Computed values

At the r²SCAN level, Y4Pd3Au (Pmm2) shows an energy of formation of -0.93 eV per atom.
At the r2SCAN+rVV10 level, CdGa4Bi4S (R3m) shows an elastic constant (C11) of 84.1 GPa, an elastic constant (C12) of 31.3 GPa, an elastic constant (C13) of 25.5 GPa, an elastic constant (C33) of 90.5 GPa, an elastic constant (C44) of 19.6 GPa and an elastic constant (C14) of -7.2 GPa.
At the r²SCAN level, TiRh5Ga4 (P4/mmm) shows an absorption of a small sphere in water (400 to 700 nm) of 14 μm²/μm³ and an absorption of a small sphere in water (700 to 1350 nm) of 5.6 μm²/μm³.
At the r2SCAN+rVV10 level, YIn3Cl6 (P21/c) shows a nearest neighbours (Y–Cl) of 2.63 Å and a nearest neighbours (In–Cl) of 3.01 Å.